Computed values

DFT-LDA gives the (001) surface plane of ordered PbSe0.5Te0.5 [I41/amd, no. 141] (t_film = 9.4 Å) (remark: doubtful: it includes the strain energy of another functional's geometry) a specific surface energy of 0.4 J/m2.
DFT-LDA predicts that a nanosheet of In3Ga3SSe5 [Cm, no. 8] (layer count 1) has an electron affinity χ of 4.5 eV.
r2SCAN+rVV10 predicts that the point defect Zn_Cu in TaNb4Cu4Si4 [I4/m, no. 87] (1/8 substitution) has a density of states N(E) averaged over approximately E_F ± 0.4 eV of 0.296 states/eV per atom.
HSE06 hybrid DFT gives the (110) surface plane of MnPt2Al [P4/mmm, no. 123] (t_film = 16.1 Å) (remark: not the ground state) a calculated electronic band gap of 0.0 eV.
DD-r2SCANH predicts that Cs2HgClBr3 [Immm] has a calculated widest gap in the density of states around E_F of 3.422 eV and a calculated ε(lowest unoccupied) − ε(highest occupied) of 3.422 eV.
r2SCAN+D3(BJ) gives Ta3NbSn2O12 [P1] a ΔE_f of -2.7 eV per atom.
DFT-LDA predicts that the (100) surface plane of ordered Mg0.5Cd0.5S [P-4m2, no. 115] (t_film = 18.3 Å) has a calculated electronic band gap of 1.9 eV.
r2SCAN meta-GGA gives the point defect V_Ga^× in ordered Sc0.5Ga0.5N [R-3m, no. 166] (28 atoms per supercell) (remark: doubtful: the moment doesn't fit the electron count, so bands are partly filled on this k-mesh) a total magnetization of the cell of 1.607 μB and a maximum site-projected spin moment of 0.178 μB.